Computed values

With PBEsol, we obtain for NaLi3I4 [Pm-3m] an electron effective mass m* of 0.29 m₀.